Calculated properties

Cu3CdO4 (P3m1) / PET-OMat-S (machine-learned potential) / lowest zone-centre optic mode frequency (negative when imaginary) 24.99 1/cm
Si3CO8 (C2/m) / DFT (PBE) / heat of formation -1.71 eV/atom
AlInScN3 (P3m1) / DFT-LDA / Hill shear modulus 134.8 GPa / E_VRH 337.5 GPa / elastic tensor component C11 428.3 GPa / elastic tensor component C12 142.6 GPa / elastic tensor component C13 109.8 GPa
InB2N3, 2D form / DFT-LDA / ionization energy 5.55 eV
RuRhPtNi (Pmmm) / DFT (PBE) / total magnetic moment per atom 0.30 μB/atom
ferruccite (NaBF4) (Cmcm), shear strain of +2.4% between the [010] and [001] directions / HSE06@PBE / calculated band gap 10.28 eV
NbTaMo2 (Fm-3m), -3% biaxial strain in the (001) plane, other dimensions held / optB86b-vdW / density of states N(E) averaged over approximately EF ± 0.2 eV 0.547 states/eV per atom
PtCrK4F12 (R-3m) / DFT (PBE) / a-axis length 5.987 Å / c lattice constant 29.37 Å / density 3.450 g/cm³ / average nearest-neighbor distance 2.143 Å / min. F–1NN distance 1.843 Å / largest F–ligand distance in the first coordination shell 1.963 Å
HgPbSSe (P4/mmm) / r2SCAN meta-GGA / calculated band gap 0.00 eV
Ge2ZrTiO6 (I4mm), at 10 GPa / MACE-MPA-0 (machine-learned potential) / atomic volume 12.7 Å3/atom
Sn3TaSe8, 2D form, biaxial in-plane strain ε = +1% / DFT (PBEsol) (remark: doubtful) / density of states N(E) averaged over approximately EF ± 0.2 eV 0.247 states/eV per atom
BiSbSe3 (R3m), ordered, space group R3m, 50% unlike pairs / PBE+D3(BJ) / atomic volume 27.2 Å3/atom
InGa3AlSb5 (Imm2), +2.4% biaxial strain in the (001) plane, other dimensions held / DFT (PBE) / direction-averaged in-plane stress σip (positive for tension) 2.103 GPa
ordered Cd0.5Zn0.5Se (R3m), +3% (0001) biaxial strain, out-of-plane dimension fixed / RPBE / ΔE vs. the undeformed cell 14.29 meV/atom / direction-averaged in-plane stress σip (positive for tension) 2.591 GPa
In (P63/mmc) / DFT (PBE) / lowest zone-centre optic mode frequency (negative when imaginary) 13.67 1/cm
ordered Na0.4Li0.6F (I4/mmm), (001) biaxial strain, ε = +1.5% / DFT (PBE) / atomic volume 10.8 Å3/atom